Calculated properties

Within r²SCAN+U, NiCr2ZrO6 [Pc] is found to have a crystallographic density Dx of 5.75 g cm⁻³ and an energy relative to the most stable decomposition products of 95 meV atom⁻¹.
Within r2SCAN, ReN [Pm-3m] is found to have a crystallographic density Dx of 15.14 g cm⁻³, an energy relative to the most stable decomposition products of 26 meV atom⁻¹, an energy of cohesion of 6.21 eV atom⁻¹ and a total density of states (TDOS) at EF of 0.51 per eV per atom.
Within r2SCAN, MnInAl2 [P4/nmm] is found to have a crystallographic density Dx of 5.31 g cm⁻³, an energy relative to the most stable decomposition products of 22 meV atom⁻¹, an energy of cohesion of 3.38 eV atom⁻¹ and a total density of states (TDOS) at EF of 0.38 per eV per atom.
Within r2SCAN, Hf2TiN4 [Cmc2_1] is found to have a crystallographic density Dx of 9.84 g cm⁻³, an energy relative to the most stable decomposition products of 37 meV atom⁻¹, an energy of cohesion of 7.00 eV atom⁻¹ and a total density of states (TDOS) at EF of 0.01 per eV per atom.
CdGeN2 [I-42d] was studied in r²SCAN+rVV10, where its crystallographic density Dx equals 6.84 g cm⁻³, its energy relative to the most stable decomposition products equals 8 meV atom⁻¹ and its energy of cohesion equals 3.90 eV atom⁻¹.
Y4TiSb5 [I4/m] was studied in r²SCAN+rVV10, where its crystallographic density Dx equals 5.98 g cm⁻³, its energy relative to the most stable decomposition products equals 84 meV atom⁻¹, its energy of cohesion equals 4.78 eV atom⁻¹ and its total density of states (TDOS) at EF equals 0.26 per eV per atom.
Within r²SCAN+rVV10, LiInPo2 [I-42d] is found to have a crystallographic density Dx of 6.31 g cm⁻³, an energy relative to the most stable decomposition products of -2 meV atom⁻¹ and an energy of cohesion of 2.82 eV atom⁻¹.
W2P5 [Pnma] (no spin) was studied in r²SCAN+rVV10, where its crystallographic density Dx equals 8.31 g cm⁻³, its energy of cohesion equals 5.19 eV atom⁻¹ and its total density of states (TDOS) at EF equals 0.372 per eV per atom.
CmSeI [Pmmn] was studied in r²SCAN+rVV10, where its crystallographic density Dx equals 6.83 g cm⁻³, its energy relative to the most stable decomposition products equals 26 meV atom⁻¹ and its energy of cohesion equals 4.57 eV atom⁻¹.
Within r2SCAN, Mg12Co3Ru5 [R3] is found to have a crystallographic density Dx of 4.99 g cm⁻³, an energy relative to the most stable decomposition products of 61 meV atom⁻¹, an energy of cohesion of 3.33 eV atom⁻¹ and a total density of states (TDOS) at EF of 0.43 per eV per atom.
GaMoSbSe5 [P1] was studied in r²SCAN+rVV10, where its crystallographic density Dx equals 5.62 g cm⁻³, its energy relative to the most stable decomposition products equals 45 meV atom⁻¹ and its energy of cohesion equals 3.71 eV atom⁻¹.
BaSiBi [Cmcm] was studied in r2SCAN, where its crystallographic density Dx equals 6.16 g cm⁻³, its energy relative to the most stable decomposition products equals 255 meV atom⁻¹, its energy of cohesion equals 3.47 eV atom⁻¹ and its total density of states (TDOS) at EF equals 0.70 per eV per atom.
Within r2SCAN, TiMo3Sn2 [P3m1] is found to have a crystallographic density Dx of 7.98 g cm⁻³, an energy relative to the most stable decomposition products of 76 meV atom⁻¹, an energy of cohesion of 4.73 eV atom⁻¹ and a total density of states (TDOS) at EF of 0.53 per eV per atom.
Within r²SCAN+rVV10, Al3CO2 [P1] is found to have a crystallographic density Dx of 3.34 g cm⁻³, an energy relative to the most stable decomposition products of 121 meV atom⁻¹, an energy of cohesion of 5.95 eV atom⁻¹ and a total density of states (TDOS) at EF of 0.05 per eV per atom.
Within r2SCAN, GaZr3N5 [C2/m] is found to have a crystallographic density Dx of 5.87 g cm⁻³, an energy relative to the most stable decomposition products of 48 meV atom⁻¹ and an energy of cohesion of 6.38 eV atom⁻¹.
Ac2NiMnO6 [Fm-3m] was studied in r²SCAN+U, where its crystallographic density Dx equals 9.10 g cm⁻³ and its energy relative to the most stable decomposition products equals -47 meV atom⁻¹.